First-principles data

adsorbate-free Ir(111), surface Ir atom (bonded to H and 9 Ir, and to Si of the adsorbate; 0.1 Å above the adsorbate-free surface's top heavy atom; one of 2 alike) beside reacted SiH2(NEt2)2 (split into C8H20N2Si (on Ir) and 2 × H (on Ir)), adsorbate coverage of 0.63 per nm² | RPBE ΔSCF on r2SCAN+rVV10 geometries (remark: its lab check passed, but had no case like this; other products may be lower) | Ir 4f7/2 binding energy (referenced to the Fermi level, calibrated to one measured line): 60.51 eV | E_B(Ir 4f7/2) − E_B(substrate Ir 4f7/2): -0.30 eV